When Ca6SiGeO2 (Fm-3m) is calculated with BEEF-vdW, the Debye temperature from elastic constants is 484.6 K.
When TiO2(B) (C2/m) (+1.5% uniaxial strain along [001], other dimensions held) is calculated with HSE, the theoretical bandgap is 4.3 eV. In the lab, TiO2 (TiO2 (B), C2/m) shows a band gap of 3.0 eV (n-type).